{"compound": "anatase (titanium dioxide)", "system": "Fe_{Ti} center, spin magnetic moments of 5 and 4 μB in charge states -1 and -2, respectively", "method": "HISS", "remark": "the host also self-traps holes; such values missed their lab check", "PL FWHM (0 K, hole capture, initial charge -2) [eV]": 0.62}
{"compound": "Al vacancy near the interface of Si3N4 on the polar faces of Al0.25Ga0.75N", "system": "d = 5.8 Å from interface 1 on the Al0.25Ga0.75N side, metal-polar Al0.25Ga0.75N (0001) contacting Si3N4, 4×N coordination", "method": "DFT-HSE06", "remark": "one site in one model; this method missed its lab check", "spacing of the (q/q−1) and (q+1/q) charge transition levels, U_eff = ε(q/q−1) − ε(q+1/q), at q = -1 [eV]": 0.08}
{"compound": "Ge (germanium)", "system": "Sr_{Ge} center, defect charge -2, off-center Sr resembling an interstitial next to a vacancy, scattering by free carriers excluded, 1e20 defects per cm³", "method": "r²SCAN + T-matrix and Boltzmann transport", "remark": "this method missed its lab check on dopants that give free carriers; rough, as an atom is too loosely held to be harmonic", "phonon thermal conductivity at 300 K with mean free paths limited to 20 nm by boundary scattering [W/m-K]": 5.36, "phonon thermal conductivity at 300 K with mean free paths limited to 100 nm by boundary scattering [W/m-K]": 8.65, "phonon thermal conductivity at 300 K with mean free paths limited to 1000 nm by boundary scattering [W/m-K]": 12.0}
{"compound": "the reaction HCHO* → HCO* + H* on Ir(111) precovered with 1.9 (EtCp) per nm²", "system": "1.61 nm² cell", "method": "rev-vdW-DF2", "remark": "not checked against measurements", "reaction energy with each species adsorbed separately [eV]": -0.43}